Simulation summary

Formula & Case & Method & Remark & Result \\
\hline
solid Zn2(C6H14NO)2(Et)2 (C6H14NO has SMILES CC([O-])CCN(C)C) & molecular crystal, space group P-1, 2 formula units per primitive cell & r²SCAN-D4//rev-vdW-DF2 & the same calculation in rev-vdW-DF2 missed its lab check on differences between like compounds; melting and decomposition are ignored; this method overstates metal-organics' vapor pressures, on average over tenfold; the volume may be wrong, to judge by measurements & log10 of the 25 °C saturation vapor pressure in Pa -3.0; log10 of the 125 °C saturation vapor pressure in Pa 2.3; log10 of the 175 °C saturation vapor pressure in Pa 4.0; log10 of the 225 °C saturation vapor pressure in Pa 5.4; T$_{sub}$(P$_{vap}$ = 1 Torr) 393 K \\
solid Mo(C5H4tBu)2Cl2 & molecular crystal, space group P21 & PBE0-D4//rev-vdW-DF2 & the same calculation in rev-vdW-DF2 missed its lab check on differences between like compounds; melting and decomposition are ignored; this method overstates metal-organics' vapor pressures, on average over tenfold & log10 of the 25 °C saturation vapor pressure in Pa -7.8; log10 of the 225 °C saturation vapor pressure in Pa 2.1; log10 of the 275 °C saturation vapor pressure in Pa 3.4; log10 of the 325 °C saturation vapor pressure in Pa 4.5; T$_{sub}$(P$_{vap}$ = 1 Torr) 500 K \\
solid Hf(C5H5)2(CH3Se)2 (CH3Se has SMILES C[Se-]) & molecular P41212 phase with a 4-formula-unit primitive cell & PBE0-D4//rev-vdW-DF2 & the same calculation in rev-vdW-DF2 missed its lab check on differences between like compounds; melting and decomposition are ignored; this method overstates metal-organics' vapor pressures, on average over tenfold & log10 of the 25 °C saturation vapor pressure in Pa -3.6; log10 of the 150 °C saturation vapor pressure in Pa 2.1; log10 of the 200 °C saturation vapor pressure in Pa 3.5; log10 of the 250 °C saturation vapor pressure in Pa 4.7; T$_{sub}$(P$_{vap}$ = 1 Torr) 424 K \\
solid Mo2Cl10 & molecular crystal, space group C2/m, 3 formula units per primitive cell & r²SCAN-D4//rev-vdW-DF2 & the same calculation in rev-vdW-DF2 missed its lab check on differences between like compounds; melting and decomposition are ignored; the crystal's vibrations may need more k-points; the crystal's electronic state is unsure & log10 of the 25 °C saturation vapor pressure in Pa 1.5; log10 of the 50 °C saturation vapor pressure in Pa 2.6; log10 of the 100 °C saturation vapor pressure in Pa 4.2; log10 of the 150 °C saturation vapor pressure in Pa 5.5; T$_{sub}$(P$_{vap}$ = 1 Torr) 312 K \\